DFT results

Formula & Symmetry & Theory & G-modulus [GPa] & Elastic modulus (E) [GPa] & Lateral contraction ratio ν & Crystallographic density D$_x$ [g cm⁻³] & Incompressibility K [GPa] & Universal elastic anisotropy (A$_U$) & experiment \\
\hline
La$_2$FeN$_3$ & C2/c & r2SCAN meta-GGA & 66.6 & 170 & 0.28 & 6.85 & 121 & 0.43 & - \\
Ta$_2$NiP & P2$_1$/m & r2SCAN meta-GGA & 130 & 333 & 0.28 & 13.2 & 248 & 0.27 & - \\
Bi$_6$O$_5$F$_8$ & P1 & r2SCAN meta-GGA & 36.3 & 91.1 & 0.25 & 8.71 & 59.6 & 0.25 & - \\
BaAl$_2$ & P4/nmm & r2SCAN meta-GGA & 19.3 & 46.5 & 0.20 & 3.61 & 26.0 & 1.7 & - \\
ScPtGa & Pnma & r2SCAN meta-GGA & 37.6 & 103 & 0.37 & 9.93 & 128 & 1.1 & - \\
TiPdCuAl & F$\bar{4}$3m & r2SCAN meta-GGA & 50.1 & 136 & 0.36 & 7.14 & 162 & 4.1 & - \\
BaYCuTe$_3$ & Cmcm & r²SCAN+rVV10 & 21.3 & 54.7 & 0.28 & 6.03 & 41.7 & 1.6 & - \\
Sn3SbTe4 & I4/mmm & r²SCAN+rVV10 & 15.4 & 41.8 & 0.35 & 6.52 & 47.8 & 10 & - \\
Ho$_2$Fe$_{17}$C$_3$ & R$\bar{3}$m & r2SCAN meta-GGA & 82.3 & 210 & 0.27 & 8.01 & 154 & 0.05 & - \\
FrAuH$_3$ & I4/mmm & r2SCAN meta-GGA & 7.1 & 18.1 & 0.28 & 7.07 & 13.7 & 0.10 & - \\
Pd$_4$Te & P$\bar{4}$2$_1$c & r2SCAN meta-GGA & 27.2 & 76.6 & 0.41 & 10.7 & 139 & 1.2 & Pd4Te (primitive cubic): density = 11.4 g/cm³ (pycnometry) \\
ScTi$_3$As$_2$ & I4mm & r2SCAN meta-GGA & 74.8 & 187 & 0.25 & 5.55 & 124 & 0.49 & - \\
C$_{11}$H$_{17}$NO$_2$ & P2$_1$ & r²SCAN+rVV10 & 8.7 & 22.1 & 0.27 & 1.29 & 15.1 & 1.4 & - \\
Cs$_2$Zn$_3$S$_4$ & Ibam & r²SCAN+rVV10 & 20.7 & 52.0 & 0.26 & 4.34 & 35.5 & 0.19 & density = 4.22 g/cm³ (Cs2Mn3S4 type, directly measured density) \\
YAgAl3 & I4mm & r2SCAN meta-GGA & 46.6 & 119 & 0.28 & 4.71 & 88.7 & 0.30 & - \\
La$_2$CuSn$_6$ & Amm2 & r2SCAN meta-GGA & 40.9 & 101 & 0.23 & 7.18 & 62.1 & 0.15 & - \\
Li$_2$PdO$_2$ & Immm & r2SCAN meta-GGA & 48.6 & 126 & 0.29 & 4.91 & 98.0 & 1.8 & density = 4.85 g/cm³ (Li2CuO2 type, single crystal, X-ray density, single-crystal X-ray diffraction) \\
Sc$_4$Rh & I4/m & r2SCAN meta-GGA & 25.8 & 69.0 & 0.33 & 4.35 & 68.6 & 4.3 & - \\
15R-carborundum & - & r2SCAN meta-GGA & 202 & 469 & 0.16 & 3.22 & 228 & 0.13 & Young's modulus = 442 GPa (15R, single crystal, 298 K, nanoindentation, Lely platelet), density = 3.21 g/cm³ (15R), bulk modulus = 224 GPa (15R, XRD); SiC (phase not stated): Poisson's ratio = 0.16 (ceramic, hot pressed); SiC (α, P63mc): shear modulus = 197 GPa \\
Y$_2$RuPt$_3$Si$_4$ & P$\bar{4}$m2 & r2SCAN meta-GGA & 77.4 & 202 & 0.31 & 9.61 & 174 & 0.05 & - \\
Ca2PdSi & R3m & r²SCAN+rVV10 & 13.8 & 35.9 & 0.30 & 3.13 & 26.7 & 3.6 & - \\
PdHf$_3$S$_6$ & R$\bar{3}$ & r2SCAN meta-GGA & 24.6 & 65.1 & 0.32 & 6.73 & 59.4 & 5.6 & - \\
HfZr4Zn3 & P4/mmm & r2SCAN meta-GGA & 47.1 & 124 & 0.31 & 7.84 & 110 & 1.9 & - \\
LaRhIn & P-62m & r2SCAN meta-GGA & 25.2 & 69.1 & 0.37 & 8.49 & 90.3 & 0.76 & - \\
NbNiPd$_6$ & Fmmm & r2SCAN meta-GGA & 71.3 & 191 & 0.34 & 11.2 & 197 & 0.87 & - \\
Zr$_8$NbBi$_2$ & C2/m & r2SCAN meta-GGA & 23.6 & 65.5 & 0.39 & 8.18 & 98.0 & 13 & - \\
Sc$_3$PtC & Imma & r2SCAN meta-GGA & 55.0 & 143 & 0.30 & 6.52 & 120 & 0.06 & - \\
CaMg5Pd2 & Immm & r2SCAN meta-GGA & 19.8 & 52.3 & 0.32 & 3.55 & 48.3 & 1.3 & - \\
K$_3$Cu$_2$MgF$_9$ & P4/mmm & r2SCAN meta-GGA & 40.3 & 104 & 0.29 & 3.80 & 84.7 & 0.00 & - \\
Y$_5$GeBi$_4$ & I4/m & r²SCAN+rVV10 & 31.9 & 81.6 & 0.28 & 7.51 & 62.1 & 1.9 & - \\
C16H18S2 & P-1 & r²SCAN+rVV10 & 5.8 & 15.0 & 0.29 & 1.37 & 10.9 & 2.5 & - \\
C$_2$H$_6$N$_2$S & P$\bar{1}$ & r²SCAN+rVV10 & 5.6 & 14.6 & 0.30 & 1.42 & 11.5 & 3.5 & - \\